formula & space group & case & theory & remark & result \\
\hline
Sc2RePt3Si4 & #115 & lattice fixed to that of Y2RePt3Si4 & r2SCAN & - & calculated band gap 0.00 eV \\
ordered Mg0.4Zn0.6S & #44 & uniaxial strain ε = -1% along [010] & r2SCAN & - & calculated minimum direct band gap 3.139 eV \\
AgScSeS & #160 & - & HSEsol & - & m_e* 1.02 mₑ \\
CuBGe4N4 & #215 & - & v2-sregTM & - & m_e* 0.46 mₑ \\
Pb2SnCdTe4 & #160 & R3m ordering, 30% unlike pairs & MS-B86bl & doubtful: it includes the strain energy of another functional's geometry & ΔE vs. R-3m order 2.140 meV/atom \\
TiV2SSe5 & #156 & - & SCAN+rVV10 & - & density of states within about 0.2 eV of the Fermi energy 0.425 states/eV per atom; spin polarization ratio near the Fermi energy 71.52 %; maximum local spin moment 1.363 μ_B \\
CsNaCd2Sb2 & #164 & uniaxial strain ε = +1.5% along [1-100] & OFR2 & - & calculated band gap 0.00 eV \\
MgHg4S4Se & #44 & - & HSE06 & - & calculated band gap 0.79 eV \\
ordered Ta0.25Nb0.75C & #221 & - & r2SCAN & - & volume per atom 11.2 Å^3/atom \\
Sc5Ag4Si & #123 & - & LDA & doubtful: the average over energy may be far from the value at the Fermi level itself, and can even change the other way & density of states within about 0.2 eV of the Fermi energy 0.919 states/eV per atom \\
ZnN6 & #5 & external pressure of 2 GPa & TPSSh & - & calculated minimum direct band gap 4.199 eV; median photon energy hν for optical transitions 6.791 eV \\
Pt10AlGaAs2 & #139 & lattice fixed to that of Ni10AlGaAs2 & HSE06 & - & calculated band gap 0.00 eV \\
SrNbB4 & #191 & - & RPA@r²SCAN & doubtful: it includes the strain energy of another functional's geometry & formation energy from the elements -0.41 eV/atom \\
Mo4IrCoSi2 & #115 & - & PBEsol & - & volume per atom 13.7 Å^3/atom \\
Cu3AgAl4O8 & #166 & - & HSE06 & - & formation energy from the elements -2.14 eV/atom \\
NbRuCoAl & Pmmm & - & r2SCAN & - & lowest ω_opt(Γ) (< 0 if imaginary) 156.8 cm⁻¹ \\
N (nitrogen) & #194 & +2% biaxial strain parallel to (0001), zero out-of-plane strain & PBEsol+D3 & doubtful & reciprocal of the direction-averaged inverse hole effective mass 3.447 mₑ \\
ScAu6Zn & #123 & lattice fixed to that of TiAu6Zn & r2SCAN & doubtful: it relaxed to a cell whose proportions differ from the given one's by over 8% & density of states within about 0.2 eV of the Fermi energy 0.395 states/eV per atom \\
ZnBi2Te & #160 & - & PET-OMAD-S+D3(BJ) (machine-learned potential) & without LO-TO splitting & highest Γ-point phonon frequency 186 cm⁻¹ \\
TaMoAsBi & #44 & - & PET-OMAD-S (machine-learned potential) & doubtful: it relaxed to a cell whose proportions differ from the given one's by over 8% & lowest ω_opt(Γ) (< 0 if imaginary) 39.07 cm⁻¹ \\
Al2Se3 (aluminum selenide) & #109 & - & r2SCAN & - & Debye temperature Θ_D from the average sound velocity 248.5 K \\
Ti6RhCu & I4/mmm & - & LAK & - & density of states within about 0.2 eV of the Fermi energy 0.883 states/eV per atom \\
Ta5VCr2 & #139 & +4.5% biaxial strain parallel to (110), zero out-of-plane strain & r2SCAN & - & average nearest-neighbour interatomic distance 2.782 Å; minimum first-shell distance around Ta 2.742 Å; distance from tantalum to the furthest atom in its first coordination sphere 3.627 Å \\
NaCl-type tin telluride & - & uniaxial strain ε = -2.4% along [001] & OFR2 & - & strain energy 7.595 meV/atom; stress along the uniaxial loading direction (positive for tension) -3.566 GPa \\